Computed values

Compound; Symmetry; Case; Method; Remark; Result
ZnPbAsSb; Cc; -; vdW-DF-C09; -; energy of formation 0.1 eV per atom
Zr2Cu3Si; R-3m; on the lattice of Zr2Rh3Si; r²SCAN; -; "resistivity times mean free path, ρλ (mean over directions) 14.87 10⁻¹⁶ Ω m²; resistivity times mean free path, ρλ (in the basal plane) 16.75 10⁻¹⁶ Ω m²; resistivity times mean free path, ρλ (along c) 12.14 10⁻¹⁶ Ω m²"
Sc4GaN5; I4/m; -; r²SCAN; doubtful; mean electron mass 0.37 electron masses
SiGe4C; P3m1; -; PET-MAD-S 1.6 (machine-learned potential); -; lowest optical phonon at the zone centre (negative if imaginary) 66.38 cm⁻¹
SrAg2PbCl6; R-3; at 1.5 GPa; SCAN+rVV10; -; volume 27 Å³ per atom
BaSrTa2O6; P4/mmm; -; r2SCAN+rVV10; -; density of states within about 0.2 eV of the Fermi level 0.240 states/eV per atom
Sr3AsClBr2; P4/mmm; -; HSEsol; -; calculated band gap 2.2 eV
LiZnSbO4; I-4; -; MS-PBEl; -; mean electron mass 0.44 electron masses